Computed values

gaseous PdMe2⁻, doublet, anion of: dimethylpalladium; ωB97X-D3(BJ); q_Hirshfeld(Pd): 0.25 e; sum of Hirshfeld atomic charges within each CH3 ligand: -0.62 e; Hirshfeld ρs(Pd): 0.87; Hirshfeld spin on each CH₃ ligand: 0.06
gaseous Pd(allyl)H⁻, doublet, anion of: (allyl)hydridopalladium; ωB97X-D3(BJ); q_Hirshfeld(Pd): 0.16 e; sum of Hirshfeld atomic charges over the allyl ligand: -0.76 e; Hirshfeld charge of the lone H atom attached to the central Pd atom: -0.40 e; Hirshfeld ρs(Pd): 0.64; Hirshfeld spin population on the allyl ligand: 0.32; integrated spin density on the monoatomic H ligand of the central Pd (Hirshfeld partitioning): 0.04
gaseous Pd(CO)4, name: tetracarbonylpalladium; ωB97X-D3(BJ); q_Hirshfeld(Pd): 0.41 e; q_Hirshfeld per CO ligand: -0.10 e
gaseous PdCp(NH2), name: amido(cyclopentadienyl)palladium; ωB97X-D3(BJ); q_Hirshfeld(Pd): 0.54 e; net Hirshfeld charge on the C₅H₅ ligand: -0.26 e; Hirshfeld partial charge on the amido ligand: -0.28 e
gaseous PdF2⁻, doublet, anion of: palladium difluoride; ωB97X-D3(BJ); q_Hirshfeld(Pd): 0.26 e; Hirshfeld charge on each F atom: -0.63 e; Hirshfeld ρs(Pd): 0.95; Hirshfeld Nα − Nβ for each F atom: 0.02
gaseous Pd(PF3)3⁻, doublet, anion of: tris(trifluorophosphine)palladium; ωB97X-D3(BJ); q_Hirshfeld(Pd): 0.17 e; Hirshfeld charge on each trifluorophosphine ligand: -0.39 e; Hirshfeld ρs(Pd): 0.18; Hirshfeld spin population on each trifluorophosphine ligand: 0.27